transition-state theory on ωB97M-V//r2SCAN+rVV10 run on native oxide of tungsten, modeled as amorphous WO₃ with 4.1 OH per nm², HfCl4 adsorbed on a full inhibitor layer of bis(dimethylamino)dimethylsilane (bound by SiMe2(NMe2)2 + 2 H* → SiC4H13N* + C2H7N; 2.0 per nm²), A = 1.46 nm², P = 10 Pa (remark: not checked against measurements; one patch of a glass that a learned potential made; other bonds change too; with estimated vibrations) finished: lg θeq for molecular adsorption at 250 °C, with no reactions considered = -0.1
transition-state theory on r2SCAN+rVV10 run on amorphous SiO₂ with 4.1 OH/nm², bis(cyclopentadienyl)dimethylhafnium adsorbed on a full inhibitor layer of trimethoxy(propyl)silane (bound by Si(nPr)(OMe)3 + H* → SiC5H13O2* + CH4O; 2.8 per nm²), less one molecule per cell,, A = 1.45 nm², P = 10 Pa (remark: not checked against measurements; one patch of a glass that a learned potential made; the slab has a lower form; with estimated vibrations) finished: lg θeq for molecular adsorption at 250 °C, with no reactions considered = -7.4
transition-state theory on HSE06-D3(BJ)//r2SCAN+rVV10 run on amorphous Al₂O₃ with 7.2 OH/nm², tetrakis(dimethylamido)hafnium adsorbed on a full inhibitor layer of (dimethylamino)trimethylsilane (bound by SiMe3(NMe2) + H* → SiC3H9* + C2H7N; 2.7 per nm²), A = 1.11 nm², P = 10 Pa (remark: not checked against measurements; one patch of a glass that a learned potential made; the slab has a lower form; with estimated vibrations) finished: lg θeq for molecular adsorption at 250 °C, with no reactions considered = -7.8
transition-state theory on r2SCAN+rVV10 run on a-Si₃N₄ surface bearing 4.3 NH₂ groups and 4.3 NH groups per nm², butylsilane adsorbed, A = 1.16 nm², P = 10 Pa (remark: not checked against measurements; one patch of a glass that a learned potential made; the slab has a lower form) finished: lg θeq for molecular adsorption at 250 °C, with no reactions considered = -7.7